Computed values

ωB97X-D3(BJ) run on gaseous Ta(SiMe3)F4⁺, doublet, rearranged, cation of: tetrafluoro(trimethylsilyl)tantalum finished: tantalum–silicon distance = 3.561 Å, shortest Ta–F distance = 1.826 Å
r2SCAN ΔSCF on r2SCAN+rVV10 geometries run on dried a-SiO2 slab with a free OH coverage of 1.4 nm⁻² and strained Si exposed at the surface, O atom (bonded to Mo) of intact adsorbed MoOCl4, θ = 0.69 nm⁻² (remark: its lab check passed, but had no case like this; one small patch, and a learned potential made the glass; the surface is metastable, as it has a lower form; at best metastable, as a reacted form is lower; less sure, as electrons probably drifted into a level that the hole pulls down) finished: O 1s binding energy (referenced to the vacuum level of the adsorbate-free surface, calibrated to one measured line) = 538.55 eV, ΔBE(O 1s) vs. the substrate peak = 0.38 eV, final-state (screening) contribution to the O 1s binding energy shift from the substrate line = -2.03 eV